DFT results

Crystal	Space group	System	Method	Remark	Result
a-HfO2 (6.7 OH/nm²)	-	reaction [CH3S]* + Hf(NMe2)4 → NMe2* + [CH3S]Hf(NMe2)3 (Hf(NMe2)4 = tetrakis(dimethylamido)hafnium) at a full inhibitor layer of methanethiol (bound by MeSH + OH* → CH3S* + H2O; 3.3 per nm²), less one molecule per cell,, 1.19 nm² periodic slab model	HSE06-D3(BJ)//r2SCAN+rVV10	not checked against measurements; in the adsorbed product the ligand only bridges to the surface; one patch of a glass that a learned potential made	final-state energy with products adsorbed, relative to reactants at infinite separation -1.17 eV
the reaction Rh(CH3)(PF3)2* + H* → Rh(PF3)2* + CH4* on Al/Rh-terminated RhAl(110)	-	-	RPBE//rev-vdW-DF2	this method puts whole depositions too far uphill	reaction energy with each species adsorbed separately -1.16 eV
the reaction SiH2N(CH3)2* → N(CH3)2* + SiH2* on Co/Si-terminated CoSi(100)	-	-	harmonic transition-state theory on r2SCAN+rVV10//rev-vdW-DF2	the same calculation in rev-vdW-DF2 missed its lab check on barriers; the slab's lower magnetic state isn't used; further bonds break past the saddle	log10 of the forward rate constant in s⁻¹ at 200 °C -0.4; log10 of the forward rate constant in s⁻¹ at 300 °C 2.2; log10 of the forward rate constant in s⁻¹ at 400 °C 4.1; lg(k_rev/s⁻¹) at 300 °C, site-normalised, unit coverages 4.1
gas-phase dissociative electron attachment e⁻ + Se(vinyl)Cl → SeCl⁻ + C2H3	-	-	B2GP-PLYP-D3(BJ)//ωB97X-D3(BJ)	not checked against measurements	thermochemical reaction threshold ΔE(0 K) 0.65 eV
clean (0001) facet of Ru	-	reaction Ru(EtCp)2 → C14H17Ru* + H* (by C-H scission; Ru(EtCp)2 = bis(ethylcyclopentadienyl)ruthenium) at a full inhibitor layer of butanethiol (bound by BuSH → C4H9S* + ½ H2; 5.7 per nm²), A = 1.57 nm², P = 10 Pa	transition-state theory on r2SCAN+rVV10	not checked against measurements; a structure isn't fully relaxed; from a constrained structure, not a true saddle; the final products' energy is unknown; with estimated vibrations	log₁₀ of the net reaction rate per surface site (s⁻¹) at 150 °C, side reactions ignored -53.7; log₁₀ of the net reaction rate per surface site (s⁻¹) at 250 °C, side reactions ignored -43.7; log₁₀ of the net reaction rate per surface site (s⁻¹) at 350 °C, side reactions ignored -36.9
gas-phase dissociation Mo(OMe)⁻ → Mo⁻ + OCH3	-	-	ωB97M-V//ωB97X-D3(BJ)	not checked against measurements	energy change on dissociation at 0 K 3.13 eV
O_i in an m-HfO2(010) stack with W(110) electrodes on both sides	-	2.5 Å deep in the electrode from interface 1, areal density 9.4×10¹³ cm⁻²	LAK	one site in one model	Bader charge of the O atom -1.35 e
clean TiN(100)	-	C atom (bonded to H and 2 N) of intact adsorbed imidazole, adsorbed at an areal density of 0.86/nm²	RPBE ΔSCF on r2SCAN+rVV10 geometries	not checked against measurements; the hole is probably overscreened in this small cell	core-level C 1s binding-energy shift (relative to C bonded to H and 2 N in gaseous imidazole, after adding the adsorbate-free surface's work function) -2.56 eV
non-crystalline InGaZnO4 formed by cooling at 270 kelvin per picosecond	-	In atom (bonded to 5 O; 3.90 Å from the defect) at interstitial H (charge -1; as H on metal; nearest metals Zn at 1.6 Å, Zn at 1.8 Å, In at 2.7 Å, Zn at 3.2 Å and Zn at 3.6 Å)	HSE06 on r2SCAN geometries	such values missed their lab check, which had only other elements; a learned potential made the glass; the structure isn't a minimum in HSE06; usually not the lowest form at this charge	¹¹⁵In quadrupolar coupling constant C_Q -249 MHz
bare Ge(100), with buckled dimers (p(2×2))	-	recoil ejection of Ge from the surface, kick along the outward normal to the Ge atom, which has 3 Ge-Ge bonds to the surface and is outermost, 1.28 nm² cell at 0 K, one trajectory after a recoil of 6.674 eV	r2SCAN molecular dynamics	-	site-projected magnetic moment of the Ge (atomic spheres) at 144.48 fs 0.71 Bohr magnetons; site-projected magnetic moment of the Ge (atomic spheres) at 177.44 fs 0.73 Bohr magnetons; site-projected magnetic moment of the Ge (atomic spheres) at 224.69 fs 0.75 Bohr magnetons
α-quartz SiO2	P3221	interstitial Si, charge +3, spin 1/2, about C1 symmetry, nucleus: O with 2 Si at 1.60 to 1.62 Å, 3.28 Å from the atom with the most spin	r2SCAN on HSE06 geometries	this charge is never the stable one; in a test radical the isotropic part was over 25% off the all-electron value	¹⁷O Fermi contact term -7.53 MHz; A_dip(¹⁷O) (A∥ = A_iso + 2A_dip) -2.32 MHz
gas-phase reaction Mo(NtBu)2(NMe2)2 + SiH4 → Mo(NtBu)2H(NMe2) + SiH3(NMe2)	-	-	r2SCAN-D4//PBE0-D3(BJ)	not checked against measurements	reaction enthalpy change, ΔH_rxn (298 K) 21.4 kJ/mol
gas-phase reaction Co(dmamp)2 → Co(dmamp) + dmamp	-	dmamp: 1-dimethylamino-2-methyl-2-propoxo	ωB97M-V//PBE0-D3(BJ)	not checked against measurements	bond strength as the dissociation enthalpy at T = 298 K 478.0 kJ/mol; ΔGr at 298 K and 1 bar 403 kJ/mol; ΔGr at 500 K and 1 bar 351 kJ/mol; ΔGr at 700 K and 1 bar 300 kJ/mol
4H phase of CdHfO3	-	at zero stress	HSE06 on r2SCAN+rVV10 geometries	not checked against measurements; the 4H hexagonal cell's phonons weren't tested	energy relative to perovskite 288.6 meV per formula unit
3C-SiC (space group F-43m) doped with 1.5×10²¹ cm⁻³ Al occupying 3.12% of the C sites	-	periodically doped with neutral impurities, r2SCAN cell parameters from before doping, excluding SOC	r2SCAN	not checked against measurements; one dopant per cell can't show mixed charge states	number of itinerant carriers in the host bands per dopant 0.00
(0001)-oriented wurtzite Al0.67Sc0.33N between shorted (111)-oriented platinum electrodes	-	8 cation planes thick, ordered alloy with zigzag chains of the rarer cation, fcc Pt strained to fit the film, abrupt single-domain model, with 1/3 N removed and 1/3 O added for each outermost cation at its top interface, at the top electrode	spin-polarized r2SCAN+rVV10 on geometries relaxed without spin	the same calculation in r2SCAN+rVV10 missed its lab check; includes any change in the interface's bonding	ΔφBn on switching P from pointing toward the electrode to pointing away from it 0.54 eV
interstitial H near the interface of amorphous Al2O3 on amorphous InGaZn4O7	-	1.5 Å into the amorphous Al2O3 from interface 2, bonded to 1 O at charge +1, bonded to 2 Al at charge -1, Fermi level at the VBM of amorphous InGaZn4O7, against H2 molecules	HISS	one site in one model; not checked against measurements	formation energy (q = 0) 2.43 eV; formation energy (q = -1) 4.42 eV
amorphous mixed oxide of indium, gallium and zinc in the atomic proportions 10:1:1	-	O atom (bonded to 2 In and 1 Ga; 3.38 Å from the defect) at interstitial H (charge -1; as a hydroxyl; nearest metals In at 2.5 Å, In at 2.8 Å, In at 2.8 Å, Ga at 2.8 Å and Zn at 2.9 Å)	LAK on r2SCAN geometries	such values missed their lab check; a learned potential made the glass; it may ionize in a larger cell; metals trap two of the electrons, and in HSE06 such forms are almost never as stable as charge +1; includes a lasting rearrangement of the glass	¹⁷O quadrupole coupling constant (C_Q) 4.53 MHz
4H-SiC(0001), with one H on each top Si atom	-	reaction Si-H* + HfCl4 → Si-HfCl3* + HCl (ligand exchange on a hydrogen-ended surface), 0.98 nm² simulation cell	transition-state theory on ωB97M-V//r2SCAN+rVV10	not checked against measurements; on the hexagonally stacked one of this polytype's two terraces	lg(r/s⁻¹) per free surface site, gas → TS, 1 Torr, 100 °C -33.0; lg(r/s⁻¹) per free surface site, gas → TS, 1 Torr, 200 °C -25.8; lg(r/s⁻¹) per free surface site, gas → TS, 1 Torr, 300 °C -21.0; lg(r/s⁻¹) per free surface site, gas → TS, 1 Torr, 400 °C -17.7; base-10 logarithm of the rate constant (s⁻¹) at 100 °C, with the adsorbed state as the initial state -26.3; base-10 logarithm of the rate constant (s⁻¹) at 200 °C, with the adsorbed state as the initial state -18.1
vacuum-separated Hf0.5Zr0.5O2 (101) slab containing 5 cation planes and constructed from the tetragonal structure (space group P42/nmc)	-	indices for lattice parameters 3.6, 3.6 and 5.2 Å, cation planes alternately Hf and Zr, 1×2 slab, pristine surfaces	LDA on r2SCAN+rVV10 geometries	not checked against measurements	specific surface energy (mean of both faces) 1.43 J m⁻²; energy difference E − Em (m: bulk monoclinic P21/c phase) 485.8 meV per cation; E_rel of the parent crystal (reference: bulk monoclinic P21/c) 84.7 meV per cation; magnitude of the vacuum-level offset between the two faces 0.02 eV
CH2OH on Rh(111) with 6.0 preadsorbed CO per nm²	-	periodic surface cell of 1.01 square nanometres	RPBE//rev-vdW-DF2	the same calculation in rev-vdW-DF2 missed its lab check on clean surfaces	formation energy (gas-phase references: CH4, H2O, H2) 1.64 eV; coverage-induced change in adsorption energy from the clean surface (positive if weaker) -0.11 eV
gas-phase reaction GaH2(vinyl) → GaH3 + C2H2	-	-	transition-state theory on PBE0-D3(BJ)	not checked against measurements	log10 of the HPL rate constant k∞ in s⁻¹ at 200 °C -9.9; log10 of the HPL rate constant k∞ in s⁻¹ at 300 °C -5.8; log10 of the HPL rate constant k∞ in s⁻¹ at 400 °C -3.0
B2 ScAl	Pm-3m	r2SCAN structure	LAK	-	G/A (ballistic) across (001) 0.369 ×10¹⁵ S/m²; G/A (ballistic) across (110) 0.376 ×10¹⁵ S/m²; G/A (ballistic) across (111) 0.370 ×10¹⁵ S/m²
Si(111) with a monolayer of H (one on each outermost Si atom)	-	etch step (*Si)GeHCl2 + HF(g) → *SiH + GeHCl2F(g) (HF breaking the last Ge-Si back bond), lateral cell size: 1.15 nm²	r2SCAN+rVV10	-	equilibrium length of the product's new Si-H bond 1.50 Å